Simulation summary

We ran r2SCAN with HSE06 band edges on In vacancy in chalcopyrite InGaP2 (space group I-42d) and found that its PL FWHM (300 K, hole capture, initial charge -3) is 0.22 eV. We ran r2SCAN+rVV10 on the (110) surface of stannite Cu2ZnSiTe4 (space group I-42m) (ending in ZnSiTe2 over Cu2Te2, from the bulk band edges) and found that its valence band maximum below the vacuum level is 4.96 eV. When interstitial P in HfSiO4 (space group I41/amd) is calculated with r2SCAN with HSE06 band edges (remark: further charges may be stable), the trap level E_t − E_v (5+/3+) is 2.70 eV, the trap depth E_c − E_t (5+/3+) is 4.55 eV, the trap level E_t − E_v (3+/+) is 3.79 eV, the trap depth E_c − E_t (3+/+) is 3.45 eV, the trap level E_t − E_v (+/−) is 4.01 eV and the trap depth E_c − E_t (+/−) is 3.24 eV. We ran r2SCAN with HSE06 band edges on F_{O} in Bi4V2O11 (space group Cm) (site 4b at 0.32 0.25 0.71) (remark: further charges may be stable; The perfect crystal gains by a distortion that a defect or a carrier set off in another calculation, so it is probably unstable at 0 K, and these numbers are for the undistorted form) and found that its number of unpaired electrons in the +1 charge state is 0.00 and its number of unpaired electrons in the 0 charge state is 1.